DFT results

formula  symmetry  functional  result
Sr3Sb2Te2S4  R-3m  r²SCAN+rVV10  exfoliation energy 19.0 meV/Å^2; exfoliation energy 27 meV/atom; monolayer ionization energy 5.53 eV
Ba3Ta2O7  Cmmm, orthorhombic  r²SCAN+rVV10  exfoliation energy 30.5 meV/Å^2; exfoliation energy 41 meV/atom; exfoliation energy from a more stable stacking 31.3 meV/Å^2; density of states D(E_F) of the free-standing layer 0.40 per eV per atom; monolayer WF 2.66 eV